Simulation summary

Compound & Space group & System & Theory & Remark & Result \\
\hline
Ca5MgTe6 & C2/m & N on Te's site, site 4i at 0.26 0 0.74, in the growth that favours it most & r2SCAN+rVV10 with HSE06 band edges & - & formation energy for EF in the middle of the band gap 2.75 eV \\
cubic indium oxide & - & Ca_In & HSE06 & the host may rearrange around Ca_In(+1); shallow levels aren't counted & highest stable charge state 1 e \\